Formula; Symmetry; Case; Theory; Remark; Result
ordered GaTe0.5Se0.5; No. 62; sheet, 2L; rVV10; -; average electron effective mass 0.12 m_e
ordered AgCl0.5Br0.5; No. 42; (100) surface, 11.2-Å-thick slab; AM05; doubtful: it includes the strain energy of another functional's geometry; surface energy γ 0.1 J/m^2
ScRhNiZn; No. 216; neutral antisite Rh on the Sc sublattice, 32 atoms per supercell; r²SCAN+rVV10; -; DOS near E_F (about ±0.4 eV) 0.478 states/eV per atom
AgGeSeS2; No. 12; sheet, 1 monolayer; rVV10; -; cleaving energy 0.4 J/m^2
NbVW; No. 74; neutral vacant vanadium site, pure-element reservoirs, 36-atom supercell; HSE06 hybrid DFT; doubtful: it includes the strain energy of another functional's geometry; E_f 4.1 eV
Cu2ZrSSeTe; No. 2; neutral antisite Cu on the S sublattice, pure-element reservoirs, 24-atom supercell; DFT-LDA; doubtful: it includes the strain energy of another functional's geometry; E_f 4.7 eV
ordered Cs0.5Na0.5CdSb; No. 164; (11-20) surface, 9.7-Å-thick slab; DFT (PBEsol); -; IP 3.5 eV
In3Al4N7; Imm2; P substituting for N (next to 3 Al and 1 In), 1 in 14; r2SCAN meta-GGA; -; "lattice parameter along the a axis 3.324 Å; lattice parameter b 23.69 Å; c 4.638 Å; average distance from the dopant site to its 4 nearest neighbors 2.278 Å; atomic volume change ΔΩ/Ω_0 5.147 %"
ScGe2Sb3Te8; Cm; sheet, 1 layer; r²SCAN+rVV10; doubtful; E_vac − E_CBM 4.6 eV
W4Ni3; No. 1; W-site Nb (site 2 of 4), on 1 of 16 sublattice sites; DFT (PBEsol); -; "lattice parameter along the a axis 2.647 Å; lattice parameter b 5.981 Å; c 6.632 Å; average distance from the dopant site to its 12 nearest neighbors 2.708 Å; atomic volume change ΔΩ/Ω_0 0.415 %"
MnPdGa2; P4/mmm; (110) surface, 7.9 Å film; HSE06 hybrid DFT; doubtful: it includes the strain energy of another functional's geometry; surface energy γ 1.0 J/m^2
Ti2Ta2AlC3; No. 156; -; HSE06 hybrid DFT; -; E_f -0.9 eV atom⁻¹
Pt8Ag4Se15S; Pm; -; DFT (PBEsol); -; DOS near E_F (about ±0.4 eV) 0.445 states/eV per atom
Ni3AgAl4; No. 123; -; r2SCAN meta-GGA; -; DOS near E_F (about ±0.4 eV) 0.345 states/eV per atom
AlBiV2O8; No. 2; -; DFT (PBEsol); doubtful; average electron effective mass 1.90 m_e
Sc2NiAl; Pmm2; neutral Sc vacancy (14-fold site), 32-atom cell, from the pure elements; DFT (PBEsol); -; E_f 2.3 eV